[r2SCAN] silicon, Mn at a substitutional site, in its lowest form at each charge: relaxation volume for q = +1, EF at the VBM = 3.0 Å^3, relaxation volume in charge state +1 with the Fermi level at the conduction band minimum = 0.2 Å^3, dE_f/dε_∥ ((001) biaxial strain, tension positive, charge state +1, EF = E_VBM) = -23 meV/%, rate of change of formation energy with axial tensile strain, stress applied along [110] only, charge +1, electron chemical potential at the valence band maximum = -11 meV/%
[r2SCAN] wurtzite AlN (P63mc), Li on Al's site next to a vacancy of N, in its lowest form at each charge (remark: not checked against measurements): relaxation volume of the defect with charge 0 = 4.1 Å^3, slope of the defect formation energy versus biaxial strain in the (001) plane (tensile positive) for charge state 0 = -104 meV/%, minimum ∂E_form/∂ε over orientations, uniaxial tension along [100] with lateral relaxation, charge state 0 = -39 meV/%, maximum ∂E_form/∂ε over orientations, uniaxial tension along [100] with lateral relaxation, charge state 0 = -34 meV/%
[HSE06] anatase titanium dioxide (I41/amd, #141), Sc incorporated on the Ti sublattice, in its lowest form at each charge (remark: not checked against measurements): relaxation volume for q = -1, EF at the VBM = 6.5 Å^3, relaxation volume in charge state -1 with the Fermi level at the conduction band minimum = 6.7 Å^3, dE_f/dε_∥ ((001) biaxial strain, tension positive, charge state -1, EF = E_VBM) = -116 meV/%, rate of change of formation energy with axial tensile strain, stress applied along [100] only, charge -1, electron chemical potential at the valence band maximum = -46 meV/%
[r2SCAN] β-gallium oxide, Hg incorporated on the Ga sublattice, in its lowest form at each charge (remark: not checked against measurements): relaxation volume of the defect with charge 0 = 11.4 Å^3
[r2SCAN] A-lanthanum oxide, H-Si pair (H_i–Si_La), in its lowest form at each charge (remark: not checked against measurements): relaxation volume for q = -2, EF at the VBM = 6.5 Å^3, relaxation volume in charge state -2 with the Fermi level at the conduction band minimum = 5.9 Å^3, dE_f/dε_∥ ((001) biaxial strain, tension positive, charge state -2, EF = E_VBM) = -123 meV/%, strain sensitivity of the defect formation energy under [100] uniaxial tensile stress, signed minimum over orientations (q = -2, Fermi level at VBM) = -44 meV/%, strain coefficient of the formation energy (tension positive) for uniaxial loading along [100] with free lateral relaxation, most positive over orientations, charge -2, Fermi level at EV = -10 meV/%
[r2SCAN] monoclinic hafnium oxide, Sc incorporated on the Hf sublattice, in its lowest form at each charge (remark: not checked against measurements): relaxation volume for q = -1, EF at the VBM = 1.2 Å^3, relaxation volume in charge state -1 with the Fermi level at the conduction band minimum = 0.3 Å^3, dE_f/dε_∥ ((001) biaxial strain, tension positive, charge state -1, EF = E_VBM) = -32 meV/%, rate of change of formation energy with axial tensile strain, stress applied along [100] only, charge -1, electron chemical potential at the valence band maximum = -44 meV/%
[r2SCAN] cobalt monosilicide (P213, #198), Pt incorporated on the Co sublattice: defect relaxation volume (216-site supercell) = 7.5 Å^3, shortest defect–Si distance = 2.41 Å, Bader net charge of the platinum atom forming the defect = -1.77 e
[r2SCAN] HfZrO4 (Pc), Mn on Hf's site, an ordered alloy, in its lowest form at each charge (remark: not checked against measurements): relaxation volume of the defect with charge 0 = -3.0 Å^3
[r2SCAN] ruthenium, Cu at a substitutional site (remark: the same calculation in PBEsol missed its lab check): V_rel = -1.3 Å^3, slope of the defect formation energy versus biaxial strain in the (001) plane (tensile positive) = 49 meV/%, formation energy change per unit tensile strain under [100] uniaxial stress = 18 meV/%
[DD-r2SCAN] beta-silicon nitride, Au incorporated on the Si sublattice, in its lowest form at each charge (remark: not checked against measurements): relaxation volume for q = -2, EF at the VBM = 14.8 Å^3, relaxation volume in charge state -2 with the Fermi level at the conduction band minimum = 10.3 Å^3
[r2SCAN] 4H-silicon carbide, F-C pair (F_C–C_Si), in its lowest form at each charge (remark: not checked against measurements): relaxation volume for q = +2, EF at the VBM = -3.6 Å^3, relaxation volume in charge state +2 with the Fermi level at the conduction band minimum = -2.8 Å^3, dE_f/dε_∥ ((001) biaxial strain, tension positive, charge state +2, EF = E_VBM) = -10 meV/%, strain sensitivity of the defect formation energy under [100] uniaxial tensile stress, signed minimum over orientations (q = +2, Fermi level at VBM) = -56 meV/%, strain coefficient of the formation energy (tension positive) for uniaxial loading along [100] with free lateral relaxation, most positive over orientations, charge +2, Fermi level at EV = 101 meV/%
[DD-r2SCAN] α-Al2O3 (R-3c), F on O's site next to Mg on Al's site, in its lowest form at each charge (remark: not checked against measurements): relaxation volume of the defect with charge 0 = 4.5 Å^3, slope of the defect formation energy versus biaxial strain in the (001) plane (tensile positive) for charge state 0 = -126 meV/%, minimum ∂E_form/∂ε over orientations, uniaxial tension along [100] with lateral relaxation, charge state 0 = -68 meV/%, maximum ∂E_form/∂ε over orientations, uniaxial tension along [100] with lateral relaxation, charge state 0 = -21 meV/%
[DD-r2SCAN] CuAu-type GaInAs2, Co incorporated on the Ga sublattice, an ordered alloy, in its lowest form at each charge (remark: not checked against measurements): relaxation volume for q = -1, EF at the VBM = -3.8 Å^3, relaxation volume in charge state -1 with the Fermi level at the conduction band minimum = -19.7 Å^3, dE_f/dε_∥ ((001) biaxial strain, tension positive, charge state -1, EF = E_VBM) = 41 meV/%, uniaxial-stress strain coefficient of the formation energy along [100], indexed in the tetragonal cell, tensile strain positive, q = -1, Fermi energy at the valence-band edge = 20 meV/%
[r2SCAN] alpha-molybdenum disilicide (I4/mmm, #139), Ni incorporated on the Mo sublattice (remark: not checked against measurements): V_rel = -2.5 Å^3, slope of the defect formation energy versus biaxial strain in the (001) plane (tensile positive) = 37 meV/%, formation energy change per unit tensile strain under [100] uniaxial stress = 14 meV/%
[HSE06] wurtzite GaN (P63mc), Ge on Ga's site next to interstitial F, in its lowest form at each charge (remark: not checked against measurements): relaxation volume of the defect with charge 0 = 6.5 Å^3, slope of the defect formation energy versus biaxial strain in the (001) plane (tensile positive) for charge state 0 = -127 meV/%, minimum ∂E_form/∂ε over orientations, uniaxial tension along [100] with lateral relaxation, charge state 0 = -45 meV/%, maximum ∂E_form/∂ε over orientations, uniaxial tension along [100] with lateral relaxation, charge state 0 = -40 meV/%
[PBEsol] carbon (Fd-3m, #227), Cr at an interstitial site, in the lowest form on its migration path (remark: a rival form or path lies close; the same calculation in r2SCAN missed its lab check): relaxation volume of the defect with charge 0 = 17.0 Å^3
[PBEsol] monoclinic zirconia (P21/c, #14), K at an interstitial site, in the lowest form on its migration path (remark: a rival form or path lies close; not checked against measurements): relaxation volume for q = +1, EF at the VBM = 15.4 Å^3, relaxation volume in charge state +1 with the Fermi level at the conduction band minimum = 16.3 Å^3
[r2SCAN] titanium monosilicide (Pnma, #62), V_Si–N complex, N next to 5 Ti (remark: rough, from a coarse k-mesh): V_rel = -3.4 Å^3
[HSEsol] InGaZnO4 (P2/m), W on In's site next to a vacancy of Zn, with its cations ordered, in its lowest form at each charge (remark: not checked against measurements): relaxation volume for q = +1, EF at the VBM = -3.4 Å^3, relaxation volume in charge state +1 with the Fermi level at the conduction band minimum = 0.3 Å^3, dE_f/dε_∥ ((001) biaxial strain, tension positive, charge state +1, EF = E_VBM) = 95 meV/%, rate of change of formation energy with axial tensile strain, stress applied along [100] only, charge +1, electron chemical potential at the valence band maximum = -13 meV/%
[r2SCAN] AlCu (C2/m, #12), off-center Cl_Cu, the 4i Cu site whose nearest neighbor is Al at 2.49 Å, cell with β = 125° (remark: a host atom left its site as it relaxed): defect relaxation volume (240-site supercell) = 15.4 Å^3, shortest defect–Al distance = 2.24 Å, distance of the Cl defect atom from the centre of its site = 1.14 Å, Bader net charge of the chlorine atom forming the defect = -1.03 e
[RPBE] rock salt titanium carbide (Fm-3m, #225), Ru incorporated on the Ti sublattice (remark: not checked against measurements): V_rel = -1.4 Å^3, slope of the defect formation energy versus biaxial strain in the (001) plane (tensile positive) = 32 meV/%, formation energy change per unit tensile strain under [100] uniaxial stress = 13 meV/%
[RPBE] iridium, vacancy (remark: the same calculation in PBEsol missed its lab check): V_rel = -5.4 Å^3, slope of the defect formation energy versus biaxial strain in the (111) plane (tensile positive) = 166 meV/%, formation energy change per unit tensile strain under [100] uniaxial stress = 49 meV/%
[r2SCAN] niobium disilicide (P6222, #180), Cl at an interstitial site (remark: a host atom left its site as it relaxed; another form has nearly the same energy): defect relaxation volume (243-site supercell) = 24.2 Å^3, shortest defect–Si distance = 2.26 Å, Bader net charge of the chlorine atom forming the defect = -0.94 e
[r2SCAN] NiAl (Pm-3m), interstitial H, most stable site, H next to 2 Ni (remark: rough, from a coarse k-mesh): V_rel = 3.3 Å^3
[r2SCAN] sinoite (disilicon dinitride oxide), Ge at an interstitial site, in the lowest form on its migration path (remark: not checked against measurements): relaxation volume for q = +2, EF at the VBM = -0.6 Å^3, relaxation volume in charge state +2 with the Fermi level at the conduction band minimum = 20.7 Å^3
[HSE06] boron nitride (F-43m, #216), O incorporated on the N sublattice, in its lowest form at each charge (remark: not checked against measurements): relaxation volume for q = +1, EF at the VBM = 0.4 Å^3, relaxation volume in charge state +1 with the Fermi level at the conduction band minimum = 1.0 Å^3, dE_f/dε_∥ ((001) biaxial strain, tension positive, charge state +1, EF = E_VBM) = -17 meV/%, rate of change of formation energy with axial tensile strain, stress applied along [110] only, charge +1, electron chemical potential at the valence band maximum = -8 meV/%
[r2SCAN] dititanium nitride (P42/mnm, #136), V_N–H complex, H next to 6 Ti (remark: rough, from a coarse k-mesh): V_rel = 0.4 Å^3
[r2SCAN] scandium trialuminide (Pm-3m, #221), I at an interstitial site, most stable site, I takes a site of Al and pushes that atom out, I next to 10 Al and 4 Sc, host Al displaced off the lattice sites (remark: rough, from a coarse k-mesh): V_rel = 43.5 Å^3
[r2SCAN] RuAl (Pm-3m), V on Al's site: defect relaxation volume (216-site supercell) = -0.2 Å^3, shortest defect–Ru distance = 2.57 Å, Bader net charge of the vanadium atom forming the defect = 1.23 e
[r2SCAN] LiAl3 (Pm-3m, #221), off-center Cl_Li: defect relaxation volume (216-site supercell) = 16.4 Å^3, shortest defect–Al distance = 2.35 Å, distance of the Cl defect atom from the centre of its site = 1.06 Å, Bader net charge of the chlorine atom forming the defect = -1.21 e
[r2SCAN] quartz (silica) (P3221, #154), O-H pair (O_i–H_i), in its lowest form at each charge (remark: not checked against measurements): relaxation volume for q = -1, EF at the VBM = 22.6 Å^3, relaxation volume in charge state -1 with the Fermi level at the conduction band minimum = 7.6 Å^3, dE_f/dε_∥ ((001) biaxial strain, tension positive, charge state -1, EF = E_VBM) = -90 meV/%, strain sensitivity of the defect formation energy under [100] uniaxial tensile stress, signed minimum over orientations (q = -1, Fermi level at VBM) = -51 meV/%, strain coefficient of the formation energy (tension positive) for uniaxial loading along [100] with free lateral relaxation, most positive over orientations, charge -1, Fermi level at EV = -12 meV/%
[DD-r2SCAN] rutile germanium dioxide, Zn incorporated on the Ge sublattice, in its lowest form at each charge (remark: not checked against measurements): relaxation volume of the defect with charge 0 = 8.4 Å^3